When NaMg2TcN4 (space group Pmn2_1) is calculated with HSE06, the calculated E_g is 3.08 eV.

We ran r2SCAN on MnPt6Zn (space group P4/mmm) and found that its real part of the relative permittivity at 633 nm is -4.9 and its imaginary part of the dielectric function at 633 nm is 24.